DFT results

When the VMn2Al5 (100) surface (I4/mmm) (5.7 Å film) is calculated with DFT (PBEsol), the density of states within about 0.2 eV of the Fermi level is 0.603 states/eV per atom, the spin polarisation near the Fermi level is -14.23 % and the largest spin moment on one atom is 3.006 μB.

We ran HSE06 hybrid DFT on the Mg6Si2N (111) surface (Fm-3m) (14.6 Å film) and found that its computed band gap is 0.0 eV.

When a Pb-on-Al substitution (6-fold site) in MgGaAlO4 (Cm) (1 in 8) is calculated with r2SCAN+rVV10, the net spin moment of the cell is 1 μB and the largest spin moment on one atom is 0.188 μB.

We ran r2SCAN meta-GGA on Ir substituting for Co (12-fold site) in Co2Al5 (P63/mmc) (1 in 8) and found that its density of states within about 0.4 eV of the Fermi level is 0.244 states/eV per atom.

We ran HSE06 hybrid DFT on a neutral P vacancy in Ca4SnP (P4/mmm) (24-atom cell, from the pure elements) (remark: doubtful: it includes the strain energy of another functional's geometry) and found that its formation energy is 4.1 eV.

When the ordered In0.6Al0.4Sb (100) surface (Imm2) (6.8 Å film) is calculated with HSE06 hybrid DFT, the surface energy is 0.5 J/m2.

We ran HSE06 hybrid DFT on the Mn2Fe5Co (11-20) surface (P3m1) (4.9 Å film) (remark: doubtful: the cells may differ in a second way, such as a distortion that only some of them made, so their differences needn't come from the stated change) and found that its work function is 3.8 eV.

When CsCrSe2 (R3m) is calculated with DFT (PBEsol), the shear modulus (Hill average) is 27.69 GPa, the Young's modulus (Hill average) is 69.73 GPa, the elastic constant C11 is 83.63 GPa, the elastic constant C12 is 29.78 GPa, the elastic constant C13 is 27.95 GPa and the elastic constant C33 is 96.55 GPa.

When the (100) surface of HfMoO4 (Cmmm) (10.0 Å film) is calculated with DFT (PBEsol), the net magnetic moment is 0.3 μB/atom.

We ran DFT (PBEsol) on the NiAl4 (110) surface (I4/mmm) (5.9 Å film) and found that its work function is 4.5 eV.

We ran PET-MAD-S 1.6+D3(BJ) (machine-learned potential) on Cu2HfSSe2 (C2/m) and found that its volume is 20 Å³/atom.

When the Co3Zn (11-20) surface (P-6m2) (6.3 Å film) is calculated with r2SCAN meta-GGA, the work function is 4.3 eV.

When a Na-on-Sr substitution in SrCaHgP2 (Cmc21) (1 in 6) is calculated with r2SCAN meta-GGA, the lattice constant a is 4.227 Å, the lattice constant b is 16.93 Å, the lattice constant c is 6.917 Å, the mean distance from the doped site to its 5 nearest neighbours is 3.155 Å and the change in volume per atom is -0.417 %.

We ran MS2 on the ordered MgSn0.5Si0.5As2 (100) surface (I-4) (15.0 Å film) (remark: doubtful: it includes the strain energy of another functional's geometry) and found that its surface energy is 0.8 J/m2.

When ordered Hf0.5Zr0.5S1.25Te0.75 (P1) is calculated with r2SCAN+D3(BJ), the lattice constant a is 3.768 Å, the lattice constant b is 6.513 Å and the lattice constant c is 13.19 Å.

We ran r2SCAN+D3(BJ)-ATM+SOC on the Ta2RuPt (100) surface (I4/mmm) (6.1 Å film) and found that its work function is 4.7 eV.

We ran r2SCAN meta-GGA on the TiNbMoCo (010) surface (Imm2) (4.3 Å film) and found that its mean distance to the nearest neighbour is 2.425 Å, its distance between the film's outermost nuclei is 2.544 Å and its shortest distance between two atoms is 2.336 Å.

We ran HSE06 hybrid DFT on YZn2Ga2 (I4/mmm) and found that its elastic constant C44 is 47.44 GPa and its Poisson's ratio (Hill average) is 0.275.

When the (11-20) surface of NiGeO3 (R-3) (7.4 Å film) is calculated with PET-OMat-S (machine-learned potential), the surface energy is 1.4 J/m2.

When HfSe3 (P21/m) is calculated with rev-vdW-DF2, the volume is 24 Å³/atom.

We ran mBJ on Cu4ZnCdSi2S4Se4 (P1) and found that its hole mass (harmonic mean over directions) is 0.740 m_e.

When a neutral As vacancy in MgRuAs (Pnma) (24-atom cell) is calculated with r2SCAN meta-GGA, the mean outward shift of the defect site's first shell of neighbours is -0.196 Å and the largest shift of a host atom is 1.707 Å.

When a neutral missing Zn atom in YZr2Zn (P4mm) (32-atom cell, from the pure elements) is calculated with HSE06 hybrid DFT (remark: doubtful: it includes the strain energy of another functional's geometry), the formation energy is 1.5 eV.

When a Zr-on-Cu substitution in 2H delafossite CuAlO2 (1 in 8) is calculated with DFT-LDA (remark: doubtful: it includes the strain energy of another functional's geometry), the substitution energy is 0.3 eV.

We ran DFT (PBEsol) on TiAgCuAl (P4mm) and found that its lowest optical phonon at the zone centre (negative if imaginary) is 123.5 cm⁻¹.

When an O-on-N substitution (site 1 of 4) in GaAl4BN6 (P3) (1 in 18) is calculated with r2SCAN meta-GGA, the lattice constant a is 5.223 Å, the lattice constant c is 4.991 Å, the mean distance from the doped site to its nearest neighbour is 1.783 Å and the change in volume per atom is 1.352 %.

When the HfGeO4 (101) surface (I41/a) (8.8 Å film) is calculated with HSE06 hybrid DFT, the electron affinity is 2.2 eV.

When Hf4CuP (P4/mcc) is calculated with r2SCAN meta-GGA, the density of states within about 0.4 eV of the Fermi level is 0.772 states/eV per atom.

When CoSnO3 (R-3) is calculated with DFT (PBEsol), the formation energy is -1.2 eV/atom.

When Nb6CN2 (P-31m) is calculated with PET-OMat-S (machine-learned potential), the shear modulus (Hill average) is 96.70 GPa, the Young's modulus (Hill average) is 254.7 GPa, the elastic constant C11 is 341.9 GPa, the elastic constant C12 is 166.8 GPa, the elastic constant C13 is 178.2 GPa and the elastic constant C33 is 359.7 GPa.

We ran BEEF-vdW on WSi2C3 (P3m1) and found that its density of states within about 0.4 eV of the Fermi level is 0.302 states/eV per atom.

When Co3PtNi2 (C2/m) is calculated with DFT (PBEsol), the bulk modulus is 242 GPa.